Computed values

Within r2SCAN, Ti₂NbCN₂ [#38] ((100) biaxial strain, ε = -1%) is found to have a density of states within about 0.4 eV of the Fermi level of 0.361 states/eV per atom, an energy relative to the unstrained cell of 5.042 meV/atom and a mean in-plane stress, positive in tension of -7.733 GPa.
Ta₅N₆ [#193] was studied in LDA (remark: doubtful), where its density of states within about 0.4 eV of the Fermi level equals 0.268 states/eV per atom.
omega-WB₂ (-2.4% equibiaxial strain in (101̄0), other strain components zero) was studied in PBE, where its density of states within about 0.4 eV of the Fermi level equals 0.258 states/eV per atom, its energy relative to the unstrained cell equals 30.10 meV/atom and its mean in-plane stress, positive in tension equals -22.60 GPa.
PtNi₇Ge₇Si [#8] was studied in PBEsol, where its density of states within about 0.4 eV of the Fermi level equals 0.305 states/eV per atom.
ScHfCo₂ [#221] was studied in LDA (VWN), where its density of states within about 0.4 eV of the Fermi level equals 0.839 states/eV per atom and its largest spin moment on one atom equals 0.000 μB.
Within rev-vdW-DF2, TaMoPt₂Se₈ [#187] (under uniaxial strain of -0.8% in the [11̄00] direction) is found to have a density of states within about 0.4 eV of the Fermi level of 0.543 states/eV per atom, an energy relative to the unstrained cell of 0.451 meV/atom and a uniaxial stress, positive in tension of -0.857 GPa.
Ti₃Mo₃C₄Si₂ [#156] ((0001) biaxial strain, ε = -0.8%) was studied in PBEsol, where its density of states within about 0.4 eV of the Fermi level equals 0.495 states/eV per atom, its energy relative to the unstrained cell equals 2.010 meV/atom and its mean in-plane stress, positive in tension equals -2.942 GPa.
PdCrO₂ [#12] (under uniaxial strain of -3% in the [010] direction) was studied in LDA (remark: doubtful: the average over energy may be far from the value at the Fermi level itself, and can even change the other way), where its density of states within about 0.4 eV of the Fermi level equals 0.441 states/eV per atom.